Computed values

When ZnTiSb2O6 [P2_1/c] is calculated with r2SCAN+rVV10, the mass per unit volume is 6.36 g cm⁻³, the energy above the convex hull of competing phases is 167 meV per atom and the E_coh per atom is 4.84 eV atom⁻¹.

When CuSnSbS4 [P4_122] is calculated with r2SCAN+rVV10, the mass per unit volume is 4.76 g cm⁻³ and the E_coh per atom is 3.62 eV atom⁻¹.

When the silver zirconium sulfide Ag2ZrS3 [Cmc2_1] (no spin) is calculated with r2SCAN+rVV10, the mass per unit volume is 5.25 g cm⁻³ and the E_coh per atom is 4.53 eV atom⁻¹.

We ran r2SCAN+rVV10 on ZnSeF6 [P6_3mc] and found that its mass per unit volume is 4.15 g cm⁻³, its energy above the convex hull of competing phases is 83 meV per atom and its E_coh per atom is 3.26 eV atom⁻¹.

When the hafnium niobium oxide HfNb2O7 [I4mm] is calculated with r2SCAN+rVV10, the mass per unit volume is 6.19 g cm⁻³, the energy above the convex hull of competing phases is 304 meV per atom and the E_coh per atom is 6.92 eV atom⁻¹.

We ran r2SCAN+rVV10 on the lithium bismuth selenide Li2Bi4Se7 [R-3m] and found that its mass per unit volume is 6.78 g cm⁻³, its energy above the convex hull of competing phases is 54 meV per atom, its E_coh per atom is 3.11 eV atom⁻¹ and its density of states at the Fermi level is 0.05 per eV per atom.

We ran r2SCAN on V5Mn2Zn3 [Pmma] (no spin) and found that its mass per unit volume is 7.34 g cm⁻³, its E_coh per atom is 3.47 eV atom⁻¹ and its density of states at the Fermi level is 0.538 per eV per atom.

When (AsF3)(BF3) [P2_1] is calculated with r2SCAN+rVV10, the mass per unit volume is 2.98 g cm⁻³, the energy above the convex hull of competing phases is 7 meV per atom and the E_coh per atom is 4.48 eV atom⁻¹.

We ran r2SCAN+rVV10 on tin(IV) sulfide [P4_2/nmc] and found that its mass per unit volume is 3.92 g cm⁻³, its energy above the convex hull of competing phases is 107 meV per atom and its E_coh per atom is 3.62 eV atom⁻¹. Measurements on SnS2 (P-3m1) find a cohesive energy of 3.49 eV per atom (heats of formation). Measurements on SnS2 (berndtite (beta), P-3m1) find a density of 4.46 g/cm³.

When Li2CuSiO4 [C2/c] is calculated with r2SCAN, the mass per unit volume is 3.46 g cm⁻³, the energy above the convex hull of competing phases is 48 meV per atom and the E_coh per atom is 5.08 eV atom⁻¹.

When Cu7Ni2H6Si12CO38 [P-1] is calculated with r2SCAN+U+rVV10, the mass per unit volume is 3.55 g cm⁻³ and the energy above the convex hull of competing phases is 33 meV per atom.

We ran r2SCAN+rVV10 on the lanthanum yttrium gallium oxide LaYGa2O6 [I-4] and found that its mass per unit volume is 5.96 g cm⁻³, its energy above the convex hull of competing phases is 21 meV per atom and its E_coh per atom is 6.22 eV atom⁻¹.

We ran r2SCAN+rVV10 on Hg3Cd4Te6I2 [Cm] and found that its mass per unit volume is 6.45 g cm⁻³, its energy above the convex hull of competing phases is 30 meV per atom and its E_coh per atom is 2.08 eV atom⁻¹.

When TiTa2W2B4C3 [P-6m2] is calculated with PBEsol, the mass per unit volume is 12.29 g cm⁻³, the energy above the convex hull of competing phases is 34 meV per atom and the density of states at the Fermi level is 0.10 per eV per atom.

We ran r2SCAN+U on the nickel indium tin oxide NiIn2SnO6 [P2_1/c] and found that its mass per unit volume is 7.30 g cm⁻³.

We ran r2SCAN on the zirconium platinum silicide ZrPt3Si [P4/nmm] and found that its mass per unit volume is 14.32 g cm⁻³, its E_coh per atom is 6.34 eV atom⁻¹ and its density of states at the Fermi level is 0.421 per eV per atom.

We ran r2SCAN+rVV10 on Sr2Mg3HgBi4 intermetallic [C2/m] and found that its mass per unit volume is 6.72 g cm⁻³, its energy above the convex hull of competing phases is 32 meV per atom and its E_coh per atom is 2.67 eV atom⁻¹.

When ScAlSiO5 [P2_1/c] is calculated with r2SCAN, the mass per unit volume is 2.95 g cm⁻³, the energy above the convex hull of competing phases is 73 meV per atom and the E_coh per atom is 6.64 eV atom⁻¹.

We ran r2SCAN+rVV10 on LaPdBi2 intermetallic [P2_1/m] and found that its mass per unit volume is 10.15 g cm⁻³, its E_coh per atom is 4.26 eV atom⁻¹ and its density of states at the Fermi level is 0.626 per eV per atom.

When corundum-type gallium(III) oxide (no spin) is calculated with r2SCAN, the mass per unit volume is 6.46 g cm⁻³ and the E_coh per atom is 4.91 eV atom⁻¹. When Ga2O3 (C2/m) is measured, the cohesive energy is 4.94 eV per atom (heats of formation). When Ga2O3 (α, corundum, R-3c) is measured, the density is 6.4666 g/cm³.

We ran r2SCAN on the nickel iridium tantalum telluride Ni7IrTa4Te8 [Cm] and found that its mass per unit volume is 9.34 g cm⁻³, its energy above the convex hull of competing phases is 38 meV per atom, its E_coh per atom is 4.87 eV atom⁻¹ and its density of states at the Fermi level is 0.51 per eV per atom.

We ran r2SCAN+U on the magnesium manganese vanadium oxide Mg17Mn3V5O25 [Cm] and found that its mass per unit volume is 4.24 g cm⁻³ and its energy above the convex hull of competing phases is 28 meV per atom.

When the titanium ruthenium boride TiRu3B2 [P6_3/mcm] is calculated with r2SCAN, the mass per unit volume is 8.55 g cm⁻³, the energy above the convex hull of competing phases is 222 meV per atom, the E_coh per atom is 6.33 eV atom⁻¹ and the density of states at the Fermi level is 0.65 per eV per atom.

When Ni2Pd3 intermetallic [I4/mmm] is calculated with r2SCAN, the mass per unit volume is 10.86 g cm⁻³, the E_coh per atom is 4.31 eV atom⁻¹ and the density of states at the Fermi level is 1.051 per eV per atom.